Calculated properties

Within GW (G₀W₀@PBE), NaMgAs (space group P4/nmm) is found to have a calculated energy band gap of 1.6 eV.

Within DFT (LDA), orthorhombic MnFePtNi (space group Pmmm) (shear strain of +4.5% between the [100] and [010] directions) is found to have a calculated energy band gap of 0.0 eV.